Computed values

hydroxylated α-cristobalite SiO2(101) (single silanols, 4.9 OH/nm²), reaction Ga-O-H* + TiCl4 → Ga-O-TiCl3* + HCl (next cycle's ligand exchange; following O-H* + GaMe3 → O-GaMe2* + CH4 and then O-GaMe2* + H2O → O-GaMe(OH)* + CH4 and then O-GaMe(OH)* + H2O → O-Ga(OH)2* + CH4; the grafted Ga is bonded to one O and one OH of the surface), 1.63 nm² cell
functional: HSE06-D3(BJ)//r2SCAN+rVV10
remark: not checked against measurements; the starting surface has a lower form
adsorption energy before reaction (negative if bound): -1.17 eV
reaction energy (from the separated reactants to the separated products): -0.49 eV
reaction energy (from the separated reactants to the separated products, at the best site found): -0.63 eV
reaction energy (from the separated reactants to the adsorbed products, before desorption): -0.81 eV
desorption energy of the gaseous product: 0.33 eV

reaction Cu(acac)2(g) + N2H4(g) → Cu(s) + 4/3 Hacac(g) + 2/3 CH3CCH(g) + 2/3 CH2CO(g) + NHNH(g) + 2/3 H2O(g), Hacac: acetylacetone (enol), acac: acetylacetonate
functional: optB88-vdW//rev-vdW-DF2
remark: this method missed its lab check, putting depositions too far uphill
electronic reaction energy: 2.44 eV
reaction free energy with each gas at 1 bar (200 °C): 0.31 eV
reaction free energy with each gas at 1 bar (300 °C): -0.08 eV
reaction free energy with each gas at 1 bar (400 °C): -0.46 eV

CaMgSi2O6 in non-crystalline form, reaction Ca-O + HF → Ca-F + H-O of one molecule with one Ca-O bond, at one 2.31 Å bond picked for a low transition state, with the attacked Ca bonded to 6 O, and the leaving O to 1 Si and 2 Ca at angles of 108° and 132° to the bond
functional: r2SCAN+rVV10
remark: a learned potential made the glass; the molecule falls apart with no barrier; the attacked bond doesn't fully break
theoretical gap of the cell at Γ (in the product): 4.44 eV

amorphous In-Zn oxide (In:Zn = 5:1), O atom (neighbours In at 2.06 Å (which has 6 O), In at 2.09 Å (5 O), In at 2.11 Å (6 O); 2.67 Å from the defect) at an O vacancy with one H 3.7 Å away (charge -1; as H on metal; the missing O was bonded to 3 In; the metals nearest to the vacant site are In at 1.9 Å, In at 2.0 Å, In at 2.4 Å, In at 2.7 Å and Zn at 4.0 Å)
functional: r²SCAN
remark: not checked against measurements; a learned potential made the glass; the structure isn't a minimum in HSE06; it may ionize in a larger cell; metals trap two of the electrons, and in HSE06 such forms are almost never as stable as charge +1; without the cell's charged background, about 0.2 eV higher per unit of positive charge; with the core hole its sign may differ
initial-state O 1s binding-energy shift (relative to its element's mean in the defect-free film): -1.02 eV
initial-state O 1s binding-energy shift (relative to the same atom without the defect): -0.70 eV

wurtzite GaN with Ca on 8.33% of the cation sites and Hf on 8.33% of the cation sites, (0001) film at -2% biaxial strain, one quasi-random Ga40Ca4Hf4N48 cell, uniform polarization reversal through the layered hexagonal structure
functional: r2SCAN+rVV10
volume per cation site (at the transition state): 23.52 Å³
c/a ratio (at the transition state): 1.662
theoretical band gap (at the transition state): 1.9 eV

reaction Mo((CH3)3CN)2(N(CH3)2)2* → Mo(CH3C(CH2)(CH3)N)((CH3)3CN)(N(CH3)2)2* + H* on Si-terminated tetragonal MoSi2(112) precovered with 3.6 I per nm², 1.65 nm² cell
functional: harmonic transition-state theory on RPBE//rev-vdW-DF2
remark: the barrier may be too high, as the path starts above the reactants' lowest state; any barrier to entering the layer is left out; may be too fast, as any rise to the separated fragments isn't counted
log10 of the reaction probability per collision from the gas (300 °C, if the layer doesn't block it): -45.9

amorphous indium gallium oxide with an atomic In:Ga ratio of 2:1, O atom (bonded to 2 In and 1 Ga; 3.80 Å from the defect) at interstitial H (charge -1; as H on metal; nearest metals In at 1.8 Å, In at 2.0 Å, Ga at 2.7 Å, In at 3.5 Å and In at 3.6 Å)
functional: r²SCAN
remark: such values missed their lab check; a learned potential made the glass; usually not the lowest form at this charge; includes a lasting rearrangement of the glass
quadrupole coupling C_Q of ¹⁷O: 5.22 MHz
field-gradient asymmetry η: 0.27

zircon-type hafnium orthosilicate, Si_Hf-Si_Hf complex, charge +1, spin 1/2, about C1 symmetry, nucleus: Si with 4 O at 1.59 to 1.68 Å, part of the defect, 3.97 Å from the atom with the most spin
functional: DD-PBE0 on HSE06 geometries
remark: the isotropic part lacks core polarization
isotropic ²⁹Si hyperfine coupling a: 0.02 MHz
axial ²⁹Si hyperfine coupling b (A∥ = a + 2b): -0.22 MHz

reaction Hf(MeCp)2N* → Hf(MeCp)2* + N* on Hf/N-terminated HfN(100)
functional: RPBE//rev-vdW-DF2
remark: an adsorbate's ring lies on the surface, and has nearly left its metal; the barrier may be far too high, as the path may not begin at the reactant's lowest pose
activation barrier from the adsorbed reactant: 2.51 eV

SiH3CH3(ads) → SiH2CH3(ads) + H(ads) on RhSi(011) (MnP structure, b < a < c), Si termination, Si precoverage 12.6 nm⁻², 1.58 nm² cell
functional: rev-vdW-DF2
remark: not checked against measurements; the search may have missed a lower arrangement of the layer
reaction energy (each species adsorbed separately): -0.76 eV

AlN(11-20) (clean surface), reaction Si2H6(g) → SiH3* + SiH3* (dissociative adsorption; SiH3 goes to the N atom and SiH3 to the Al atom) at two bonded surface atoms (bare Al and bare N), 1.07 nm² cell
functional: RPBE//r2SCAN+rVV10
remark: r2SCAN+rVV10 missed its lab check on barriers; a higher saddle may lie on the way
activation barrier (from the adsorbed state): 0.35 eV
transition-state energy (relative to the separated reactants): -0.21 eV
reverse barrier: 0.79 eV

transition state for conversion of Ga(C2H5)(NH2)2 and NH3 into Ga(NH2)3 and C2H6 by homogeneous vapor-phase protonolysis, singlet path
functional: ωB97X-D3(BJ)
Ga-C distance (breaking bond): 2.24 Å
Ga-C Mayer bond order (breaking bond): 0.52
H-N distance (breaking bond): 1.32 Å
H-N Mayer bond order (breaking bond): 0.41
Ga-N distance (forming bond): 2.00 Å
Ga-N Mayer bond order (forming bond): 0.65